| Crystal | Symmetry | Case | Functional | Magnetic moment per atom [Bohr magnetons per atom] |
|---|---|---|---|---|
| monoclinic iron monostannide (FeSn) | #12 | FM | r2SCAN | 1.06 |